DFT results

Compound & Case & Functional & Remark & Result \\
\hline
surface reaction *HF → *F + *H on the Mo(110) surface already carrying 10.7 fluorine atoms per nm² & supercell area of 1.12 nm² & harmonic transition-state theory on rev-vdW-DF2 & this method missed its lab check on clean surfaces' barriers; the layer has a lower arrangement that the search missed; the layer rearranges into a higher form than its reference, and a lower one may exist; any barrier to entering the layer is left out & log10 of the reaction probability per collision from the gas (300 °C, if the layer doesn't block it) -1.3 \\
reaction Ru(cymene)(tmm)* → Ru(cyclo[C(CH(CH3)2)CHCHC(CH2)CHCH])(tmm)* + H* on Ru(0001) precovered with 5.0 H per nm² & 1.59 nm² cell, cymene: p-cymene, tmm: trimethylenemethane & harmonic transition-state theory on rev-vdW-DF2 & this method missed its lab check on clean surfaces' barriers; the search may have missed a lower arrangement of the layer; any barrier to entering the layer is left out; may be too fast, as any rise to the separated fragments isn't counted & log10 of the reaction probability per collision from the gas (300 °C, if the layer doesn't block it) 0.0 \\
the reaction HCl* → Cl* + H* on Ir(111) precovered with 5.8 CO per nm² & 1.03 nm² cell & harmonic transition-state theory on r2SCAN+rVV10//rev-vdW-DF2 & the same calculation in rev-vdW-DF2 missed its lab check on clean surfaces' barriers; any barrier to entering the layer is left out & log10 of the reaction probability per collision from the gas (300 °C, if the layer doesn't block it) -0.1 \\
C2H2* dissociation to 2 CH* on Rh(111) pre-covered with 4.0 N atoms/nm² & supercell area of 1.01 nm² & harmonic transition-state theory on r2SCAN+rVV10//rev-vdW-DF2 & the same calculation in rev-vdW-DF2 missed its lab check on clean surfaces' barriers; the saddle has no imaginary mode on a rigid slab; any barrier to entering the layer is left out; DFT didn't follow the whole path; the slab's lower magnetic state isn't used & log10 of the reaction probability per collision from the gas (300 °C, if the layer doesn't block it) 0.0 \\
reaction HF* → F* + H* on Al-terminated θ-CuAl2(001) precovered with 10.9 F per nm² & supercell area of 1.46 nm² & harmonic transition-state theory on optB88-vdW//rev-vdW-DF2 & the same calculation in rev-vdW-DF2 missed its lab check on clean surfaces' barriers; the layer has a lower arrangement that the search missed; the barrier may be too high, as the path starts above the reactants' lowest state; the surface itself rearranges; counts from the reactant's rearranged layer; the top may be too high, as its layer is in a higher form than the reactant's; the search may have missed a lower arrangement of the layer; may include a further rebuilding of the surface; any barrier to entering the layer is left out; the saddle is mainly another motion than the bond's breaking & log10 of the reaction probability per collision from the gas (300 °C, if the layer doesn't block it) -2.0 \\
reaction TiCpCl3* → TiCl3* + (Cp)* on Si-terminated C54-TiSi2(111) precovered with 8.8 Cl per nm² & supercell area of 1.36 nm² & harmonic transition-state theory on r2SCAN+rVV10//rev-vdW-DF2 & the same calculation in rev-vdW-DF2 missed its lab check on clean surfaces' barriers; the surface itself rearranges; counts from the reactant's rearranged layer; the top may be too high, as its layer is in a higher form than the reactant's; the search may have missed a lower arrangement of the layer; may include a further rebuilding of the surface; a lower path may have been missed; only an estimate, as no saddle converged; may be too fast, as any rise to the separated fragments isn't counted & log10 of the reaction probability per collision from the gas (300 °C, if the layer doesn't block it) -33.7 \\
elementary step MoO2Cl2* → MoOCl2* + O* on the Si termination of tetragonal MoSi2(112) at 8.1 nm⁻² Cl precoverage & supercell area of 1.24 nm² & harmonic transition-state theory on optB88-vdW//rev-vdW-DF2 & the same calculation in rev-vdW-DF2 missed its lab check on clean surfaces' barriers; the layer has a lower arrangement that the search missed; the surface itself rearranges; the layer rearranges into a higher form than its reference, and a lower one may exist; may include a further rebuilding of the surface; may be too fast, as any rise to the separated fragments isn't counted & log10 of the reaction probability per collision from the gas (300 °C, if the layer doesn't block it) -0.6 \\
reaction AlH3(N(CH3)3)* → AlH2(N(CH3)3)* + H* on Al-terminated RuAl(100) precovered with 14.9 Al per nm² & supercell area of 1.07 nm² & harmonic transition-state theory on rev-vdW-DF2 & this method missed its lab check on clean surfaces' barriers; the layer is metastable; may be too fast, as any rise to the separated fragments isn't counted & log10 of the reaction probability per collision from the gas (300 °C) 0.0 \\